When tetragonal Cl12MnRb4Sb (space group P4/mmm, no. 123) is calculated with r²SCAN+U+rVV10, the heat of formation is -1.6 eV per atom.